Calculated properties

Formula	Space group	Theory	Conduction-band density-of-states effective mass [m₀]	Conduction-band effective DOS at 300 K [cm^-3]	Energy separation between the two lowest conduction bands [eV]	Hole effective mass [m₀]	Density of states effective mass of holes [m₀]	Nv at 300 K [cm^-3]
KLiAgCl3	P21/m	r2SCAN+rVV10	0.57	1.1e+19	1.78	5.6	10	8.1e+20